DFT results

With HSE06+D3, we obtain for As7PS12 (Pm) (on the lattice of Sb7PS12) an average nearest-neighbor distance of 2.258 Å and a mean first-shell distance at the As site of 2.519 Å.
With DFT (r2SCAN), we obtain for BiSn2Ag6Au3 (#156) (lattice fixed to that of Ni3Ag6Sn2Bi) an average nearest-neighbor distance of 2.754 Å and a mean first-shell distance at the Au site of 2.994 Å.
Calculations on beta-SnS (#63) (under uniaxial strain of +1.6% in the [010] direction, other dimensions fixed) with r²SCAN+rVV10 yield an average nearest-neighbor distance of 2.579 Å, a min. Sn–1NN distance of 2.579 Å and a distance from tin to the furthest atom in its first coordination sphere of 2.894 Å.
With DFT (PBEsol), we obtain for AlIrLu (#189) (lattice fixed to that of UIrAl) an average nearest-neighbor distance of 2.686 Å and a mean distance between the lutetium site and the 15 closest atoms of 3.168 Å.
With hybrid DFT (HSE06), we obtain for ZnSrSi2O6 (#148) (lattice fixed to that of SrZnC2O6) an average nearest-neighbor distance of 1.853 Å and a mean distance between the silicon site and the 3 closest atoms of 1.757 Å.
Calculations on 21R-SiC (strained +2.25% in shear between [1-100] and [11-20]) with DFT (r2SCAN) yield an average nearest-neighbor distance of 1.877 Å, a min. Si–1NN distance of 1.876 Å and a distance from silicon to the furthest atom in its first coordination sphere of 1.895 Å.
With DFT (r2SCAN), we obtain for a free-standing 2D crystal of PbI2 (in-plane strain: +0.5%, biaxial) an average nearest-neighbor distance of 3.260 Å, an out-of-plane distance between the outermost atoms of 3.701 Å, a min. Pb–1NN distance of 3.260 Å and a distance from lead to the furthest atom in its first coordination sphere of 3.260 Å.
With DFT (PBEsol), we obtain for Rh3Ni (R-3m) (on the lattice of Co3Ni) an average nearest-neighbor distance of 2.397 Å and a mean distance between the rhodium site and the 12 closest atoms of 2.460 Å.
Calculations on LiNaBi2S4 (P2/m) (on the lattice of LiNaBi2Se4) with DFT (PBEsol) yield an average nearest-neighbor distance of 2.889 Å and a mean distance between the sulfur site and the 6 closest atoms of 2.925 Å.
With DFT (r2SCAN), we obtain for Hf2In4GeO12 (#1) (lattice fixed to that of In4Hf2SnO12) an average nearest-neighbor distance of 2.025 Å and a mean distance between the germanium site and the 6 closest atoms of 2.053 Å.
Calculations on Mg4Mn3S6Se (R3m) (on the lattice of Mg4Hg3S6Se) with hybrid DFT (HSE06) yield an average nearest-neighbor distance of 2.502 Å and a mean distance between the manganese site and the 4 closest atoms of 2.518 Å.
Calculations on Ru2CoPt4Al (P4/mmm) (on the lattice of Ru2CoPt4Cu) with DFT (r2SCAN) yield an average nearest-neighbor distance of 2.705 Å and a mean distance between the aluminum site and the 12 closest atoms of 2.722 Å.
Calculations on Ir2CoMoZr2Si3 (#38) (lattice fixed to that of Ti2MoCoIr2Si3) with DFT (PBEsol) yield an average nearest-neighbor distance of 2.413 Å and a mean distance between the zirconium site and the 15 closest atoms of 2.887 Å.
Calculations on RuTiTaO6 (P42nm) (-1.5% biaxial strain in the (001) plane, other dimensions held) with DFT (r2SCAN) yield an average nearest-neighbor distance of 1.950 Å, a min. Ta–1NN distance of 1.958 Å and a distance from tantalum to the furthest atom in its first coordination sphere of 2.010 Å.
With DFT (r2SCAN), we obtain for V9O17 (P-1) (+1.5% biaxial strain in the (001) plane) (remark: doubtful: the cells may differ in a second way, such as a distortion that only some of them made, so their differences needn't come from the stated change) an average nearest-neighbor distance of 1.855 Å, a min. O–1NN distance of 1.736 Å and a distance from oxygen to the furthest atom in its first coordination sphere of 2.139 Å.
Calculations on Al3Pd4La2Si (#115) (under biaxial strain of +2.4% in the (100) plane, other dimensions fixed) with DFT (r2SCAN) yield an average nearest-neighbor distance of 2.697 Å, a min. Pd–1NN distance of 2.528 Å and a distance from palladium to the furthest atom in its first coordination sphere of 2.641 Å.
With DFT (r2SCAN), we obtain for MoTi3S6Se2 (C2/m) (on the lattice of MoSn3S6Se2) an average nearest-neighbor distance of 2.498 Å and a mean distance between the titanium site and the 6 closest atoms of 2.524 Å.
With DFT (r2SCAN), we obtain for Al4CoIr2 (#123) (lattice fixed to that of Cu2CoAl4) an average nearest-neighbor distance of 2.485 Å and a mean distance between the iridium site and the 8 closest atoms of 2.490 Å.
With DFT (PBEsol), we obtain for Ag4AuIn3 (P2/m) (on the lattice of Ag4CuIn3) an average nearest-neighbor distance of 2.809 Å and a mean distance between the gold site and the 12 closest atoms of 2.926 Å.
Calculations on Cr4Mo2V3 (#164) (strained +1.5% in shear between [1-100] and [11-20]) with DFT (r2SCAN) yield an average nearest-neighbor distance of 2.512 Å, a min. Cr–1NN distance of 2.471 Å and a distance from chromium to the furthest atom in its first coordination sphere of 2.608 Å.
With DFT (r2SCAN), we obtain for Ag2Nb (#71) (lattice fixed to that of NbPt2) an average nearest-neighbor distance of 2.801 Å and a mean distance between the silver site and the 12 closest atoms of 2.817 Å.
Calculations on AuCd6 (#148) (lattice fixed to that of Cd6Cu) with DFT (PBEsol) yield an average nearest-neighbor distance of 2.875 Å and a mean distance between the gold site and the 12 closest atoms of 2.999 Å.
Calculations on Eu2H3Cl (#164) (under biaxial strain of +2.4% in the (0001) plane, other dimensions fixed) with DFT (PBEsol) yield an average nearest-neighbor distance of 2.494 Å, a min. Cl–1NN distance of 3.032 Å and a distance from chlorine to the furthest atom in its first coordination sphere of 3.278 Å.
Calculations on GaCuTeS (#9) (under biaxial strain of +2% in the (001) plane, other dimensions fixed) with hybrid DFT (HSE06) yield an average nearest-neighbor distance of 2.422 Å, a min. Cu–1NN distance of 2.365 Å and a distance from copper to the furthest atom in its first coordination sphere of 2.656 Å.